Calculated properties

With r2SCAN+rVV10, we obtain for Pa-3 PtP2(110) on Pnma MoO3(100) a work per unit area to separate the interface into two free surfaces of 0.588 J/m^2, a shortest interatomic distance across the interface of 1.56 Å and an interface dipole of -1.33 eV.

Calculations on Pnma NiGe(001) on I4/mcm TiSb2(110) with r2SCAN+rVV10 yield a work per unit area to separate the interface into two free surfaces of 2.43 J/m^2, a shortest interatomic distance across the interface of 2.52 Å and a contact potential difference V_CPD of -0.00916 eV.

With r2SCAN+rVV10, we obtain for hexagonal BN(0001)/cubic Ge(110), fit 3 a work per unit area to separate the interface into two free surfaces of 0.259 J/m^2, a shortest interatomic distance across the interface of 3.39 Å and an interface dipole of -0.311 eV.

Calculations on hexagonal NbSe2(0001)/cubic CoSi(100), fit 2 with r2SCAN+rVV10 yield a work per unit area to separate the interface into two free surfaces of 1.38 J/m^2, a shortest interatomic distance across the interface of 2.32 Å and a contact potential difference V_CPD of 1.20 eV.

With r2SCAN+rVV10, we obtain for cubic NdS(100)/tetragonal Ni3P(110) a work per unit area to separate the interface into two free surfaces of 2.01 J/m^2, a shortest interatomic distance across the interface of 2.30 Å and a contact potential difference V_CPD of -2.59 eV.

With r2SCAN+rVV10, we obtain for hexagonal PbI2(0001)/rhombohedral InSe(0001) a work per unit area to separate the interface into two free surfaces of 0.168 J/m^2, a shortest interatomic distance across the interface of 3.74 Å and an interface dipole of -0.0597 eV.

With r2SCAN+rVV10, we obtain for Sc(0001) on a CaF2(110) substrate (remark: this method failed a lab check: a work of adhesion's change between two substrates) a reversible work per unit area to separate the interface into two free surfaces of 0.970 J/m^2, an interfacial work of adhesion (bounded above by 2γ of the metal) of 0.970 J/m^2 and a wetting angle of 111 degrees.

With r2SCAN+rVV10, we obtain for Fm-3m NbC(100) on Pmmn CuTe(001) a work per unit area to separate the interface into two free surfaces of 0.796 J/m^2, a shortest interatomic distance across the interface of 3.09 Å and a contact potential difference V_CPD of -0.965 eV.

Calculations on cubic GaAs(110)/orthorhombic Bi2Al4O9(010) with r2SCAN+rVV10 yield a work per unit area to separate the interface into two free surfaces of 0.433 J/m^2, a shortest interatomic distance across the interface of 1.92 Å and an interface dipole of 1.27 eV.

Calculations on trigonal MgI2(01-11)/orthorhombic Sc2Se3(001) with r2SCAN+rVV10 yield a work per unit area to separate the interface into two free surfaces of 0.336 J/m^2, a shortest interatomic distance across the interface of 2.58 Å and an interface dipole of -0.374 eV.

Calculations on monoclinic Cu6Sn5(001)/hexagonal Er(10-10) with r2SCAN+rVV10 yield a work per unit area to separate the interface into two free surfaces of 2.82 J/m^2, a shortest interatomic distance across the interface of 2.61 Å and a contact potential difference V_CPD of 0.863 eV.

Calculations on cubic Th(111)/hexagonal CaTa4O11(11-20) with r2SCAN+rVV10 (remark: this method failed a lab check: work of separation) yield a work per unit area to separate the interface into two free surfaces of 2.14 J/m^2.

With r2SCAN+rVV10, we obtain for Fm-3m Pd(100) on I41/amd YSi2(001) a work per unit area to separate the interface into two free surfaces of 5.38 J/m^2, a shortest interatomic distance across the interface of 2.33 Å and a contact potential difference V_CPD of 0.689 eV.

Calculations on cubic Al(100)/tetragonal CaHCl(001) with r2SCAN+rVV10 (remark: this method failed a lab check: work of separation) yield a work per unit area to separate the interface into two free surfaces of 0.225 J/m^2.

Calculations on monoclinic Y2MoO6(010)/monoclinic La2Si2O7(011) with r2SCAN+rVV10 yield a work per unit area to separate the interface into two free surfaces of 1.01 J/m^2, a shortest interatomic distance across the interface of 2.20 Å and an interface dipole of 2.95 eV.

With r2SCAN+rVV10, we obtain for R-3m RbDyO2(0001) on P63/mmc BN(0001) a work per unit area to separate the interface into two free surfaces of 0.181 J/m^2, a shortest interatomic distance across the interface of 3.69 Å and an interface dipole of -0.0631 eV.